First-principles data

## Ba2Bi (space group I4/mmm)
r2SCAN meta-GGA results
size of the change of volume for each F atom added: 11.9 Å³